indium arsenide in P63mc, #186, cell parameters taken from InSb by DFT-PBE → lowest q = 0 optical phonon frequency ν_opt (minus sign if imaginary) 46.85 1/cm
Cr3MnSe4 in P2/m, #10, +3.6% strain along the [100] axis, no transverse cell relaxation by RPBE → magnetic moment 0.10 μ_B/atom